Computed values

HSE06 run on zinc platinum oxide Zn2PtO4 (space group No. 91) finished: calculated least direct gap = 3.53 eV, calculated band gap with spin-orbit coupling = 3.49 eV
r²SCAN+rVV10 run on Cl2HgPtTe2 (space group No. 152) finished: calculated least direct gap = 0.74 eV
r2SCAN run on ordered ScZr0.8Ti0.2CoNiAs2 (space group No. 160) finished: calculated least direct gap = 1.18 eV
r²SCAN+U run on strontium copper tantalum oxide Sr2CuTaO6 (space group No. 87) finished: calculated least direct gap = 1.31 eV